DFT results

[revTPSS] cubic perovskite PbSnO₃ (remark: doubtful: it includes the strain energy of another functional's geometry): heat of formation = -1.41 eV/atom